Calculated properties

* Ti$_{2}$GaC [No. 160]: DFT-HSE06 density of states within about 0.2 eV of the Fermi level 0.224 states/eV per atom, mean Fermi velocity 6.098 10⁵ m/s
* Pd4Ni2Ge2Si [Amm2], (010) surface, 16.3 Å film: DFT-PBEsol density of states within about 0.2 eV of the Fermi level 0.326 states/eV per atom
* ScHf$_{3}$Pt$_{2}$, (110)-oriented slab, about 8 Å thick (on the ordered crystal's own axes), with Y for the outermost Sc: DFT-PBEsol density of states within about 0.2 eV of the Fermi level 0.940 states/eV per atom
* Ta$_{11}$Nb (010) [No. 65], 13.9 Å film: r²SCAN+SOC density of states within about 0.2 eV of the Fermi level 1.279 states/eV per atom
* La$_{5}$AgIn$_{4}$ (110) [No. 123], 10.4 Å film: DFT-r2SCAN density of states within about 0.2 eV of the Fermi level 0.861 states/eV per atom
* TaW4Mo [P-3m1], (11-20) surface, 11.2 Å film: r²SCAN+D3(BJ)-ATM+SOC density of states within about 0.2 eV of the Fermi level 0.569 states/eV per atom
* Co$_{4}$Ni$_{3}$ (100) [No. 71], 6.1 Å film: vdW-DF-cx density of states within about 0.2 eV of the Fermi level 1.181 states/eV per atom, spin polarisation near the Fermi level -69.08 %, largest spin moment on one atom 1.865 μB
* Au$_{2}$Al (110) [No. 225], 8.5 Å film: rev-vdW-DF2 density of states within about 0.2 eV of the Fermi level 0.354 states/eV per atom
* CoNiCu4 [Cm], (010) surface, 4.9 Å film: DFT (LDA) density of states within about 0.2 eV of the Fermi level 0.859 states/eV per atom, spin polarisation near the Fermi level -63.35 %, largest spin moment on one atom 1.705 μB
* Rh$_{2}$B (001) [No. 58], 7.9 Å film: DFT-PBEsol density of states within about 0.2 eV of the Fermi level 1.056 states/eV per atom
* U2Ir2Sn [P4/mbm]: DFT-HSE06 density of states within about 0.2 eV of the Fermi level 0.523 states/eV per atom, spin polarisation near the Fermi level 26.22 %, largest spin moment on one atom 1.901 μB
* HfNiGe (010) [No. 62], 9.6 Å film: r²SCAN+rVV10 density of states within about 0.2 eV of the Fermi level 0.635 states/eV per atom
* Ti2In5 [P4/mbm], (100) surface, 14.9 Å film: DFT-r2SCAN density of states within about 0.2 eV of the Fermi level 0.816 states/eV per atom
* Hf$_{3}$N (11-20) [No. 182], 5.5 Å film: DFT-r2SCAN density of states within about 0.2 eV of the Fermi level 0.806 states/eV per atom
* Nb$_{2}$CSe$_{2}$ [No. 164], 2D sheet, 2 layers: HSE06+D3(BJ) density of states within about 0.2 eV of the Fermi level 0.170 states/eV per atom
* Sr$_{4}$Mg$_{3}$Ag, (110)-oriented slab, about 11 Å thick (on the ordered crystal's own axes), with Ba for the outermost Sr: DFT-r2SCAN density of states within about 0.2 eV of the Fermi level 1.062 states/eV per atom
* Hf$_{2}$S [No. 164]: OFR2 density of states within about 0.2 eV of the Fermi level 0.267 states/eV per atom, mean Fermi velocity 5.091 10⁵ m/s
* SrMgPd$_{2}$ (11-20) [No. 166], 9.0 Å film: DFT-r2SCAN (remark: doubtful) density of states within about 0.2 eV of the Fermi level 0.366 states/eV per atom
* TiNbV (110) [No. 129], 8.9 Å film: DFT-HSE06 density of states within about 0.2 eV of the Fermi level 1.030 states/eV per atom
* RhPdBi4 [P4/mmm], (101) surface, 11.6 Å film: DFT-PBEsol (remark: doubtful: the k-mesh, or the interpolation on it, may be too coarse) density of states within about 0.2 eV of the Fermi level 0.510 states/eV per atom
* ScTi3 [Cmcm], (001) surface, 7.0 Å film: DFT (LDA) density of states within about 0.2 eV of the Fermi level 1.932 states/eV per atom
* Ag8Ga [I4/mmm]: DFT (LDA) density of states within about 0.2 eV of the Fermi level 0.279 states/eV per atom
* MgPd$_{2}$Cu, (110)-oriented slab, about 11 Å thick: DFT-r2SCAN density of states within about 0.2 eV of the Fermi level 0.249 states/eV per atom
* Co$_{3}$CuAl$_{2}$ (11-20) [No. 156], 3.9 Å film: DFT-r2SCAN density of states within about 0.2 eV of the Fermi level 0.597 states/eV per atom, spin polarisation near the Fermi level -18.75 %, largest spin moment on one atom 1.975 μB
* SrSn4 [Cmcm], (110) surface, 18.3 Å film: DFT-r2SCAN (remark: doubtful) density of states within about 0.2 eV of the Fermi level 0.469 states/eV per atom
* Cr [Im-3m], (311) surface, 6.4 Å film: DFT-HSE06 density of states within about 0.2 eV of the Fermi level 0.567 states/eV per atom
* Ca$_{2}$Pd$_{3}$Sb$_{2}$ (100) [No. 12], 14.9 Å film: DFT-HSE06 density of states within about 0.2 eV of the Fermi level 0.364 states/eV per atom
* Ca$_{2}$AgAuAs$_{2}$, (11-20)-oriented slab, about 9 Å thick, with Hg for the outermost Ag: LDA (VWN) density of states within about 0.2 eV of the Fermi level 0.387 states/eV per atom
* ScZr$_{2}$Au$_{6}$ (010) [No. 12], 23.0 Å film: DFT-HSE06 density of states within about 0.2 eV of the Fermi level 0.352 states/eV per atom
* YbAuSb, (10-10)-oriented slab, about 8 Å thick: MS-B86bl density of states within about 0.2 eV of the Fermi level 0.144 states/eV per atom
* TaFe$_{2}$Pt (100) [No. 119], 3.7 Å film: DFT-PBEsol density of states within about 0.2 eV of the Fermi level 1.333 states/eV per atom, spin polarisation near the Fermi level -30.60 %, largest spin moment on one atom 2.510 μB
* LaPdCuSn2 [P4/nmm]: OFR2 density of states within about 0.2 eV of the Fermi level 0.438 states/eV per atom